1. ordered Mg2Sn0.5Si0.5O4 (P3m1): HSE06 mean atomic volume 11.3 Å³/atom
2. Ba2MnZnO2SeS (P3m1): PBEsol heat of formation -1.75 eV atom⁻¹
3. Hf2PbSr3O9 (P-3m1): PBEsol heat of formation -2.89 eV atom⁻¹
4. Ge2H2Cl4 (P21/c): r2SCAN+rVV10 (remark: doubtful) harmonic mean of the directional hole effective masses 2.375 m0
5. Au5NiAs (P4/mmm): PBEsol mean atomic volume 17.3 Å³/atom
6. TiCo4Al3 (I4/mmm): AM05 magnetic moment per atom 0.09 μB/atom
7. Pt3Se2 (R32): rev-vdW-DF2 lowest Γ-point phonon frequency excluding acoustic modes (imaginary reported as negative) 105.2 cm^-1
8. AlNi4Ca4 (C2/m), biaxially strained by -0.75% in the (010) plane: r2SCAN+rVV10 mean atomic volume 19.9 Å³/atom